Simulation summary

At the GGA-PBE level, Ag2Au8Ni5 (space group Pnnm) shows a lattice constant a of 9.338 Å, a lattice constant b of 17.10 Å and a lattice constant c of 2.907 Å.
According to r²SCAN, SnGePb4 (space group P3m1) (external pressure of 1 GPa) has a lattice constant a of 4.666 Å, a lattice constant c of 11.62 Å, a density of 7.732 g/cm³, a mean distance to the nearest neighbour of 2.824 Å, a shortest distance from Sn to its first shell of neighbours of 2.882 Å and a longest distance from Sn to its first shell of neighbours of 2.921 Å.